Computed values

When AgInZrTe4 (Pm) is calculated with r2SCAN+rVV10, the formation energy is -0.59 eV per atom.